{"formula": "hydroxylated α-cristobalite SiO2(101) (4.9 OH/nm², single silanols)", "case": "etch step (*O)3Si(NH2) + HCl(g) → (*O)2SiCl(NH2) + *OH (HCl breaking the Si-O back bond), A_cell = 1.63 nm²", "xc": "r²SCAN+rVV10", "remark": "charges from the smooth valence density", "total QTAIM charge of the gas-derived atoms at the transition state [e]": -0.05, "combined Bader charge of the atoms originally in the gas phase, with the products still adsorbed [e]": -0.07}
{"formula": "β-Si3N4(0001) with 6.0 NH2 and 6.0 NH per nm²", "case": "etch step (*N)2(*NH)SnF + HF(g) → (*N)2SnF2···*NH2 (HF adding across the Sn-N back bond (to *NH); Sn in place of the reacting Si atom), 1.50 nm² cell", "xc": "r²SCAN+rVV10", "remark": "the saddle may be that of another motion; charges from the smooth valence density", "total QTAIM charge of the gas-derived atoms at the transition state [e]": -0.11}